Simulation summary

When alpha-SnO (ε<sub>biax</sub> = -1% in the (001) plane) is calculated with rVV10, the out-of-plane strain normal to (001) is 1.004 %.
We ran PBEsol on Zr<sub>2</sub>SiN<sub>4</sub> (Imma) and found that its directional harmonic mean hole mass ⟨1/m<sub>h</sub>*⟩⁻¹ is 0.567 mₑ.
We ran PBEsol on Li<sub>2</sub>PbGeS<sub>4</sub> (I-4) and found that its directional harmonic mean hole mass ⟨1/m<sub>h</sub>*⟩⁻¹ is 0.959 mₑ.
We ran PBEsol on RuCo<sub>2</sub>Cu (Imm2) and found that its V/N is 11.4 Å³ per atom.